monoclinic ordered Zr0.5Ti0.5O2 (space group P2/c) (-1.2% biaxial strain in the (001) plane) was studied in rigid-ion Morse (force field), where its energy difference ΔE with respect to the unstrained lattice equals 4.130 meV/atom and its mean biaxial stress (tension positive) equals -4.313 GPa.

tetragonal MnFe2Pd2Ni7 (space group P4mm) (-1% biaxial strain in the (001) plane) was studied in PET-OMat-S (machine-learned potential), where its energy difference ΔE with respect to the unstrained lattice equals 1.637 meV/atom and its mean biaxial stress (tension positive) equals -2.224 GPa.

Within r2SCAN meta-GGA, wurtzite zinc selenide (space group P63mc) (-1% biaxial strain in the (0001) plane) (remark: doubtful: it includes the strain energy of another functional's geometry) is found to have an energy difference ΔE with respect to the unstrained lattice of 4.413 meV/atom.

HfZr4O10 (space group I4/m) (+0.75% biaxial strain in the (001) plane) was studied in PET-OMat-S+D3(BJ) (machine-learned potential), where its energy difference ΔE with respect to the unstrained lattice equals 2.243 meV/atom and its mean biaxial stress (tension positive) equals 4.337 GPa.

Within Stillinger-Weber (force field), Cd5SSe2Te2 (space group R3m) (-4.5% biaxial strain in the (0001) plane, other dimensions held) is found to have an energy difference ΔE with respect to the unstrained lattice of 45.47 meV/atom and a mean biaxial stress (tension positive) of -6.194 GPa.

Within PET-OMat-S (machine-learned potential), cubic RbAu (rubidium auride) (space group Pm-3m) (+1.5% biaxial strain in the (001) plane) is found to have an energy difference ΔE with respect to the unstrained lattice of 1.226 meV/atom and a mean biaxial stress (tension positive) of 0.355 GPa.

Within SevenNet-l3i5 (machine-learned potential), Hf8Al4CN3 (space group P-3m1) (+4.5% biaxial strain in the (0001) plane) is found to have an energy difference ΔE with respect to the unstrained lattice of 47.36 meV/atom and a mean biaxial stress (tension positive) of 10.03 GPa.

Within MACE-MPA-0 (machine-learned potential), trigonal MgCd2O3 (space group P-3m1) (+2% biaxial strain in the (0001) plane) is found to have an energy difference ΔE with respect to the unstrained lattice of 6.517 meV/atom and a mean biaxial stress (tension positive) of 4.180 GPa.

Within rigid-ion Morse (force field), ilmenite-type ZnTiO3 (space group R-3) (-1.2% biaxial strain in the (11-20) plane) is found to have an energy difference ΔE with respect to the unstrained lattice of 3.063 meV/atom and a mean biaxial stress (tension positive) of -4.036 GPa.

Within DFT (PBEsol), orthorhombic Ag3Al5 (space group Amm2) (+2.25% uniaxial strain along [001], other dimensions held) (remark: doubtful) is found to have an energy difference ΔE with respect to the unstrained lattice of 3.251 meV/atom.

cubic ZnHfF6 (space group Fm-3m) (-2.4% biaxial strain in the (110) plane) was studied in DFT (PBE), where its energy difference ΔE with respect to the unstrained lattice equals 8.096 meV/atom and its mean biaxial stress (tension positive) equals -3.210 GPa.

rhombohedral Na2HCl (space group R-3m) (+3% biaxial strain in the (0001) plane) was studied in revTPSS, where its energy difference ΔE with respect to the unstrained lattice equals 4.309 meV/atom and its mean biaxial stress (tension positive) equals 1.317 GPa.

Within DFT (PBEsol), tetragonal Pb3Ti2SnO9 (space group P4mm) (+0.75% biaxial strain in the (001) plane) is found to have an energy difference ΔE with respect to the unstrained lattice of 0.626 meV/atom and a mean biaxial stress (tension positive) of 1.105 GPa.

cubic BN (boron nitride) (space group F-43m) (+3% uniaxial strain along [111], other dimensions held) was studied in DFT (PBEsol), where its energy difference ΔE with respect to the unstrained lattice equals 14.54 meV/atom and its stress along the uniaxial loading direction (positive for tension) equals 27.05 GPa.

An isolated sheet of ordered MgI1.25Br0.75 (+3% biaxial strain in its plane) was studied in DFT (PBEsol), where its energy difference ΔE with respect to the unstrained lattice equals 9.528 meV/atom and its avg. in-plane σ_2D (tension > 0) equals 1.062 N/m.

Within DFT (PBEsol), orthorhombic ordered Sc0.5Ga0.5BN2 (space group Amm2) (-0.5% uniaxial strain along [010]) is found to have an energy difference ΔE with respect to the unstrained lattice of 0.296 meV/atom and a stress along the uniaxial loading direction (positive for tension) of -1.906 GPa.